At the LDA level, ordered MgS0.5Te0.5 (P3m1) (+1.5% equibiaxial strain in (0001)) shows a computed minimum vertical band gap of 1.423 eV.